Calculated properties

TiIrRhGa intermetallic (F-43m); DFT-PBEsol; average volume per atom 14 Å³ per atom